orthorhombic PtSi in Pnma, (001) surface, 6.0 Å film by PBE → surface energy γ 1.40 J m⁻²